Simulation summary

Crystal  System  Theory  Remark  Result
clean β-Si$_{3}$N$_{4}$(10$\bar{1}$0) slab  surface N atom (bonded to N and 2 Si; 0.1 Å below the adsorbate-free surface's top heavy atom; one of 2 alike) beside intact adsorbed O3, adsorption density 0.76 nm⁻²  HSE06 ΔSCF on r2SCAN+rVV10 geometries  its lab check passed, but had no case like this; a bond of the surface opens; less sure, as electrons probably drifted into a level that the hole pulls down  core-level N 1s binding energy (from the vacuum level of the adsorbate-free surface, calibrated to one measured line) 404.27 eV; core-level N 1s binding-energy shift (relative to the substrate's own line) 0.68 eV
hydroxylated monoclinic ZrO2(-111), with 4.5 bridging OH per nm²  N atom (bonded to 2 C and Si, and to Zr of the surface) of intact adsorbed SiH2(NEt2)2, coverage 0.75 per nm²  HSE06 ΔSCF on r2SCAN+rVV10 geometries  its lab check passed, but had no case like this; a bond of the surface opens  core-level N 1s binding energy (from the vacuum level of the adsorbate-free surface, calibrated to one measured line) 403.17 eV
bare α-Al2O3(0001)  N atom (bonded to H and 2 C, and to Al of the surface) of intact adsorbed HNEt2, coverage 0.73 per nm²  PBEsol ΔSCF on r2SCAN+rVV10 geometries  -  core-level N 1s binding energy (from the vacuum level of the adsorbate-free surface, calibrated to one measured line) 405.89 eV
pristine monoclinic HfO$_{2}$(001)  N atom (bonded to 3 H, and to Hf of the surface; donating an H bond to O) of intact adsorbed NH3, adsorption density 0.95 nm⁻²  HSE06 ΔSCF on r2SCAN+rVV10 geometries  its lab check passed, but had no case like this; the surface is metastable, as it has a lower form  core-level N 1s binding energy (from the vacuum level of the adsorbate-free surface, calibrated to one measured line) 406.07 eV
AlN(0001), with three F for every four top Al atoms  N atom (bonded to 2 C and Si, and to Al of the surface) of intact adsorbed SiMe3(NMe2), coverage 1.00 per nm²  PBEsol ΔSCF on r2SCAN+rVV10 geometries  its lab check passed, but had no case like this; the slab has an unscreened polarization field; the slab's own field lowers the top's lines by roughly 0.55 eV against the substrate's; a bond of the surface opens  core-level N 1s binding energy (from the vacuum level of the adsorbate-free surface, calibrated to one measured line) 405.68 eV; core-level N 1s binding-energy shift (relative to the substrate's own line) 2.21 eV
bare Cu(100) surface  N atom (bonded to 2 C and Si, and to Cu of the surface; one of 2 alike) of intact adsorbed SiMe2(NMe2)2, adsorption density 0.99 nm⁻²  r2SCAN ΔSCF on r2SCAN+rVV10 geometries  its lab check passed, but had no case like this; the hole is probably overscreened in this small cell  core-level N 1s binding energy (from the Fermi level, calibrated to one measured line) 399.67 eV
clean (100) facet of the cubic polymorph of TaN (distorted structure)  surface N atom (bonded to 4 Ta, and to Si of the adsorbate; 0.2 Å above the adsorbate-free surface's top heavy atom) beside intact adsorbed trisilylamine, adsorption density 0.65 nm⁻²  r2SCAN ΔSCF on r2SCAN+rVV10 geometries  its lab check passed, but had no case like this; the thin slab distorts; the surface is metastable, as it has a lower form; the slab is probably too thin, so it may be 0.4 eV off; at best metastable, as a reacted form is lower; a bond of the surface opens  core-level N 1s binding energy (from the Fermi level, calibrated to one measured line) 397.90 eV; core-level N 1s binding-energy shift (relative to the substrate's own line) -0.52 eV; initial-state part of the N 1s shift (relative to the substrate's own line) -0.73 eV; final-state (screening) part of the N 1s shift (relative to the substrate's own line) 0.21 eV
NH/TiN(111) (1 ML, bulk-continuation N sites)  surface N atom (bonded to H and 3 Ti, and to Hf of the adsorbate; donating an H bond to F; level with the adsorbate-free surface's top heavy atom; one of 3 alike) beside intact adsorbed HfF4, adsorption density 1.08 nm⁻²  RPBE ΔSCF on r2SCAN+rVV10 geometries  its lab check passed, but had no case like this; an idealized termination  core-level N 1s binding energy (from the Fermi level, calibrated to one measured line) 396.70 eV; core-level N 1s binding-energy shift (relative to the substrate's own line) -0.52 eV
(2×1)-reconstructed Si(100) surface with one Si–OH and one Si–H per dimer, all Si–OH on the same side of the row  N atom (in C16H41HfN4; bonded to H, 2 C and Hf) of reacted Hf(NEt2)4 (turned into C16H41HfN4 (with H from the slab, on O)), adsorption density 0.42 nm⁻²  HSE06 ΔSCF on r2SCAN+rVV10 geometries  its lab check passed, but had no case like this; the surface is metastable, as it has a lower form; other products may be lower  core-level N 1s binding energy (from the vacuum level of the adsorbate-free surface, calibrated to one measured line) 404.22 eV
amorphous Si$_{2}$N$_{2}$O slab with 1.7 NH$_{2}$/nm², 3.4 OH/nm² and 3.4 NH/nm² on its surface  surface N atom (bonded to 2 Si, and to O of the adsorbate; 2.8 Å below the adsorbate-free surface's top heavy atom) beside adsorbed atomic O, adsorption density 0.85 nm⁻²  r2SCAN ΔSCF on r2SCAN+rVV10 geometries  its lab check passed, but had no case like this; one small patch, and a learned potential made the glass; the surface is metastable, as it has a lower form; a bond of the surface opens  core-level N 1s binding energy (from the vacuum level of the adsorbate-free surface, calibrated to one measured line) 403.61 eV; core-level N 1s binding-energy shift (relative to the substrate's own line) 1.41 eV; initial-state part of the N 1s shift (relative to the substrate's own line) 1.36 eV; final-state (screening) part of the N 1s shift (relative to the substrate's own line) 0.05 eV
bare Ir(111) surface  N atom (in C8H20N2Si; bonded to 2 C and Si) of reacted SiH2(NEt2)2 (split into C8H20N2Si (on Ir) and 2 × H (on Ir)), adsorption density 0.63 nm⁻²  PBEsol ΔSCF on r2SCAN+rVV10 geometries  its lab check passed, but had no case like this; other products may be lower  core-level N 1s binding energy (from the Fermi level, calibrated to one measured line) 398.15 eV
bare W(110) surface  N atom (in C8H21N2Si; bonded to 2 C and Si) of reacted SiH2(NEt2)2 (split into C8H21N2Si (on W) and H (on W)), adsorption density 0.67 nm⁻²  r2SCAN ΔSCF on r2SCAN+rVV10 geometries  its lab check passed, but had no case like this; other products may be lower  core-level N 1s binding energy (from the Fermi level, calibrated to one measured line) 398.37 eV